Simulation summary

the gas-phase dissociation SbCl3(thf) → SbCl2(thf) + Cl, thf: tetrahydrofuran / CCSD(T)//ωB97X-D3(BJ) (remark: not checked against measurements) / 0 K bond dissociation energy 3.44 eV
the reaction SiOC(CH3)(CHC(CH3)(O))* → acac* + Si* on Rh(100), acac: acetylacetonate / optB88-vdW//rev-vdW-DF2 (remark: the same calculation in rev-vdW-DF2 missed its lab check; the barrier may be too low, as DFT didn't follow the whole path) / forward activation barrier from the adsorbed reactant 0.53 eV
a regular Si-Si bond with added Cl near the interface of Si4O5N2 on Si(001), 1.0 Å into the Si from interface 1 / HSE06 hybrid DFT (remark: one site in one model; the defect moves or rebonds away from this site; its rebonding leaves an atom further out short of a bond) / total spin moment in charge state 0 1 μ_B / shortest bond distance from the Cl atom, to a neighbouring Si, charge state 0 2.123 angstrom / IAO charge of the Cl atom, charge state 0 -0.29 e / Hirshfeld spin on the main spin-bearing atom, Si, q = 0 0.48 μ_B
shorted FeCAP made of (001)-oriented Pca21 Hf0.5Zr0.5O2 and (100)-oriented, oxygen-terminated RuO2 electrodes, 8 cation planes thick, ordered alloy, rutile RuO2 strained to fit the film, abrupt single-domain model, polarization counted from cubic fluorite, with 1/2 N added for each outermost cation at its top interface, polarized toward the top interface, planes counted from the interface that the polarization points away from / r2SCAN+rVV10 (remark: not checked against measurements) / average cation charge from Bader analysis in cation layer 1 2.66 e / average cation charge from Bader analysis in cation layer 2 2.67 e / average cation charge from Bader analysis in cation layer 3 2.67 e / average cation charge from Bader analysis in cation layer 4 2.67 e / average cation charge from Bader analysis in cation layer 5 2.67 e / average cation charge from Bader analysis in cation layer 6 2.67 e
2H-AlN, Hf_Al–Ti_Al pair, charge 0, spin 1, about C1 symmetry, nucleus: N with 3 Al at 1.88 to 1.90 Å and 1 Hf at 2.09 Å, 4.8 Å from the atom with the most spin / r2SCAN on HSE06 geometries / ¹⁴N nuclear quadrupole coupling constant -0.80 MHz / N↑ − N↓ in the atom's Voronoi cell 0.031 electrons
TiN in Fm-3m, open step edge running parallel to [11-2] on Ti-terminated (111) terraces, step one layer high on the unreconstructed (375) vicinal surface (terrace width 7.4 Å), edge termination ranked second in PBEsol energy at midway μ, least-coordinated atom Ti, 2-fold, same composition as bulk and terraces / LDA on rescaled PBEsol geometries (remark: such dipoles came out smaller than the few measured ones) / step dipole moment per repeat unit (positive when it reduces the work function) 0.957 D
ferroelectric orthorhombic ZrO2, Fe_i, μi = μi(pure element) for every species / rev-vdW-DF2 with HSE06 band edges (remark: a lower state may be missing; not checked against measurements) / formation energy with the Fermi level at midgap 2.92 eV / favored charge state for the Fermi level at the gap center 2 e
α-cristobalite SiO2(101) surface with 4.9 single silanol groups per nm², band of the O-C stretch of CH bonded to two C and O (mixed with the rock of CH3 bonded to C; the higher in wavenumber of 2 such; one mode per cell) at the reacting site after the step O-SiMe3* + [AlMe2(OiPr)]2 → O-Al2Me3(OiPr)2* + SiMe4 (earlier: SiMe3(NMe2) binds at O-H and loses NMe2 as HNMe2), in-plane cell area of 1.6 nm² / rev-vdW-DF2 (remark: the product may have lower forms) / average length of the bonds undergoing the stretching vibration 1.457 angstrom
aqueous cleavage of the Si-C bond of SiF3-CH=CH2 (a cluster model of a low-k film, as made or after a plasma) by HF, 3 extra explicit H2O, [etchant] = 1 M, associative pathway / ωB97M-V/SMD//B3LYP-D4 (remark: this method missed its lab check; the change with temperature is unreliable) / activation free energy at 80 °C (largest rise from the reactants or any earlier minimum) 116.3 kJ mol⁻¹ / log₁₀(k_TST/s⁻¹) per bond (80 °C, [etchant] = 1 M) -4.3
the aqueous equilibrium [GaI(H2O)5]²⁺ + I⁻ ⇌ [GaI2(H2O)4]⁺ + H2O / ωB97M-V/C-PCM//B3LYP-D4 with no outer waters (remark: the same calculation in ωB97M-V/SMD missed its lab check) / log10 of the association constant at 25 °C 2.9
O3 adsorbed on Ru(10-15) precovered with 5.9 C2H5 per nm², 1.35 nm² cell / rev-vdW-DF2 (remark: this method missed its lab check on clean surfaces; includes a transfer of charge that depends on the cell, and is probably overstated; an adsorbed state may be short-lived; only a state on top of the layer, and a chemisorbed one may have been missed; it may split as it lands; the layer has a lower arrangement that the search missed; the search may have missed a lower arrangement of the layer) / ΔE_ads (negative for stable adsorption) -0.85 eV
amorphous ZrO2 between TiN(001) electrodes with 5.2 more O per nm², O atom (bonded to 1 Ti at 1.87 Å and 2 Zr at 2.12 to 2.22 Å; 2.8 Å from the defect's centre; 1.9 Å into the amorphous ZrO2 from the electrode's outer plane) at F on O's site (1.9 Å into the amorphous ZrO2 from the electrode's outer plane) in a stack / LAK ΔSCF on r2SCAN geometries (remark: atoms' shifts narrowly missed their lab check; one small model of the interface) / EB(O 1s, with defect) − EB(O 1s, same atom without defect) 0.15 eV